According to PBEsol, AsBr2Cd3Cl in Pm has an avg. NN distance at the As site (4 neighbors) of 2.536 angstrom.
At the WC level, Pd2CuSn4 intermetallic in R-3m shows a mean density of states in a window of roughly ±0.2 eV centred on E_F of 0.377 states/eV per atom.
At the HSE03 level, CN3NbZr3 in Pmm2 shows a volume per atom of 12 Å³ per atom.
At the BEEF-vdW level, AtTe in P-1 (remark: doubtful: it relaxed to a cell whose proportions differ from the given one's by over 8%) shows a lowest ω_opt(Γ) (< 0 if imaginary) of 32.44 1/cm.
According to HISS, Ta2Zr5 intermetallic in I4/mmm has a mean density of states in a window of roughly ±0.2 eV centred on E_F of 1.071 states/eV per atom.
At the PBEsol level, KRhTe2 in P-3m1 shows a B_0 of 46 GPa.
According to HSE06, the gallium antimonide Ga2Sb in P63/mmc (-1.2% axial strain in the [0001] direction) (remark: without LO-TO splitting) has a top zone-centre optical mode of 143 1/cm.
At the r2SCAN level, KLi6O6P in R-3m shows a density of 2.866 g/cm³, a mean distance to the closest neighbouring atom of 1.887 angstrom, a lattice constant a of 7.857 angstrom, a cell parameter along the c axis of 6.755 angstrom and an avg. NN distance at the P site (6 neighbors) of 1.767 angstrom.
At the LDA level, LaSc2Mg3 intermetallic in P4/mmm shows a volume per atom of 24 Å³ per atom.
At the optB88-vdW level, the hafnium niobium carbide Hf3NbC4 in Cmmm shows a mean density of states in a window of roughly ±0.2 eV centred on E_F of 0.212 states/eV per atom.
According to r2SCAN, BaCaZn intermetallic in P4/nmm has a calculated energy gap of 0.0 eV.
According to optB88-vdW, Se2Te4Zr3 in P-3m1 has a volume per atom of 30 Å³ per atom.